DFT results

According to r2SCAN+rVV10, the reaction Ga-O + NH3 → Ga-NH2 + H-O of one molecule with one Ga-O bond in amorphous InGaZnO4 (at one 1.85 Å bond picked for a low product, with the attacked Ga bonded to 5 O, and the leaving O to 1 Ga and 2 In at angles of 97° and 150° to the bond, in the product) (remark: a learned potential made the glass; other bonds change too; the attacked bond doesn't fully break) has a leaving-group distance d(Ga–O_lg) at the attacked Ga of 2.00 angstrom, a Ga–N distance (attacked atom to the molecule's N) of 2.02 angstrom, a d(N_molecule–H_transferred) of 3.85 angstrom and a leaving O–transferred H separation of 0.98 angstrom.